First-principles data

Compound & Case & Method & Mean Sr charge state from Bader partitioning, positive for electron loss [e] & Mean Hf charge state from Bader partitioning, positive for electron loss [e] & Mean Zr charge state from Bader partitioning, positive for electron loss [e] & Mean O charge state from Bader partitioning, positive for electron loss [e] \\
\hline
orthorhombic antipolar Hf$_{0.5}$Zr$_{0.5}$O$_{2}$ (space group No. 61, Pbca) containing strontium on 3.12% of its cation sites and charge-balancing oxygen vacancies on 1.56% of its O sites & in-plane lattice fixed to the polar phase's (001) plane at +3% biaxial strain, most stable orientation of this phase, one Zr$_{16}$Hf$_{15}$SrO$_{63}$ special quasirandom structure & r2SCAN+rVV10 & 1.61 & 2.73 & 2.68 & -1.36 \\